Q: What does transition-state theory on r²SCAN+rVV10 give for the reaction [C4H9S]* + HfCp(NMe2)3 → NMe2* + [C4H9S]Hf(C5H5)(NMe2)2 (HfCp(NMe2)3 = (cyclopentadienyl)tris(dimethylamido)hafnium) at a full inhibitor layer of butanethiol (bound by BuSH → C4H9S* + ½ H2; 5.7 per nm²) on clean Ru(0001) surface (10 Pa gas pressure, 1.57 nm² cell) (remark: not checked against measurements; a structure isn't fully relaxed; a surface atom is drawn up, over an unknown barrier; an inhibitor lifts off the surface, over an unknown barrier; from a constrained structure, not a true saddle; the final products' energy is unknown; with estimated vibrations)?
A: The log10 of the net rate per site in s⁻¹ at 150 °C, ignoring competing reactions is -73.8, the log10 of the net rate per site in s⁻¹ at 250 °C, ignoring competing reactions is -61.0 and the log10 of the net rate per site in s⁻¹ at 350 °C, ignoring competing reactions is -52.3.

Q: What does transition-state theory on optB88-vdW//r²SCAN+rVV10 give for the reaction O-H* + MoO2Cl2 → O-MoO2Cl* + HCl at a full inhibitor layer of dichlorodimethylsilane (bound by SiMe2Cl2 + H* → SiC2H6Cl* + HCl; 2.8 per nm²), less one molecule per cell, on amorphous SiO2 with 4.1 OH per nm² (1.45 nm² cell, gas at 10 Pa) (remark: not checked against measurements; one patch of a glass that a learned potential made; the slab has a lower form; with estimated vibrations)?
A: The log10 of the net rate per site in s⁻¹ at 250 °C, ignoring competing reactions is -1.6, the log10 of the net rate per site in s⁻¹ at 400 °C, ignoring competing reactions is -1.4 and the log10 of the net rate per site in s⁻¹ at 550 °C, ignoring competing reactions is -1.2.

Q: What does transition-state theory on r²SCAN+rVV10 give for the reaction AlMe3 → AlMe2* + Me* (AlMe3 = trimethylaluminium) at a full inhibitor layer of bis(dimethylamino)dimethylsilane (bound by SiMe2(NMe2)2 → SiC4H12N* + C2H6N*; 1.3 per nm²) on bare W(110) (1.48 nm² cell, gas at 10 Pa) (remark: not checked against measurements; from a constrained structure, not a true saddle; the product can fall back, so it assumes a further step that takes 1 s; the top may be a constrained point on the way into the layer; with estimated vibrations)?
A: The log10 of the net rate per site in s⁻¹ at 150 °C, ignoring competing reactions is -5.6, the log10 of the net rate per site in s⁻¹ at 250 °C, ignoring competing reactions is -7.4 and the log10 of the net rate per site in s⁻¹ at 350 °C, ignoring competing reactions is -8.6.

Q: What does transition-state theory on HSE06-D3(BJ)//r²SCAN+rVV10 give for the reaction EtOH → OEt* + H* (by O-H scission; EtOH = ethanol) on amorphous HfO2 with 6.7 OH per nm² (1.19 nm² cell, gas at 10 Pa) (remark: r2SCAN+rVV10 missed its lab check on sticking probabilities; one patch of a glass that a learned potential made; the product can fall back, so it assumes a further step that takes 1 s; with estimated vibrations)?
A: The log10 of the net rate per site in s⁻¹ at 150 °C, ignoring competing reactions is -2.0, the log10 of the net rate per site in s⁻¹ at 250 °C, ignoring competing reactions is -4.0, the log10 of the net rate per site in s⁻¹ at 350 °C, ignoring competing reactions is -5.6 and the log10 of the net rate per site in s⁻¹ at 450 °C, ignoring competing reactions is -6.7.

Q: What does transition-state theory on optB88-vdW//r²SCAN+rVV10 give for the reaction [C2H3O2]* + MoO2Br2 → Br* + [C2H3O2]MoO2Br at a full inhibitor layer of acetic acid (bound by AcOH + NH2* → C2H3O2* + NH3; 4.3 per nm²) on amorphous Si3N4 with 4.3 NH2 and 4.3 NH per nm² (1.16 nm² cell, gas at 10 Pa) (remark: not checked against measurements; from a constrained structure, not a true saddle; its edge-sharing tetrahedra may be unusually reactive; one patch of a glass that a learned potential made; the separated products may be too high; the slab has a lower form; with estimated vibrations)?
A: The log10 of the net rate per site in s⁻¹ at 250 °C, ignoring competing reactions is -14.1, the log10 of the net rate per site in s⁻¹ at 400 °C, ignoring competing reactions is -11.1 and the log10 of the net rate per site in s⁻¹ at 550 °C, ignoring competing reactions is -9.2.

Q: What does transition-state theory on HSE06-D3(BJ)//r²SCAN+rVV10 give for the reaction O-H* + WCl5 → O-WCl4* + HCl at a full inhibitor layer of (dimethylamino)trimethylsilane (bound by SiMe3(NMe2) + H* → SiC3H9* + C2H7N; 2.7 per nm²), less one molecule per cell, on amorphous Al2O3 with 7.2 OH per nm² (1.11 nm² cell, gas at 10 Pa) (remark: not checked against measurements; an unconfirmed saddle; one patch of a glass that a learned potential made; the slab has a lower form; with estimated vibrations)?
A: The log10 of the net rate per site in s⁻¹ at 250 °C, ignoring competing reactions is 4.1, the log10 of the net rate per site in s⁻¹ at 400 °C, ignoring competing reactions is 4.0 and the log10 of the net rate per site in s⁻¹ at 550 °C, ignoring competing reactions is 4.0.

Q: What does transition-state theory on optB88-vdW//r²SCAN+rVV10 give for the reaction RuCpEt(CO)2 → C9H9O2Ru* + H* (by C-H scission; RuCpEt(CO)2 = dicarbonyl(cyclopentadienyl)(ethyl)ruthenium) on clean Cu(111) surface (10 Pa gas pressure, 0.88 nm² cell) (remark: r2SCAN+rVV10 missed its lab check on sticking probabilities; a lower path may exist; assumes that the H is carried off; with estimated vibrations)?
A: The log10 of the net rate per site in s⁻¹ at 150 °C, ignoring competing reactions is -11.5, the log10 of the net rate per site in s⁻¹ at 250 °C, ignoring competing reactions is -9.7, the log10 of the net rate per site in s⁻¹ at 350 °C, ignoring competing reactions is -8.4 and the log10 of the net rate per site in s⁻¹ at 450 °C, ignoring competing reactions is -7.4.